DFT results

* wolframite-type indium orthotantalate, Hg at the In position, 1-in-8 replacement: MACE-MPA-0 (machine-learned potential) substitution energy 3.83 eV
* pyrochlore indium digermanate, Ca at the In position, 1-in-8 replacement: DFT-PBEsol substitution energy -1.99 eV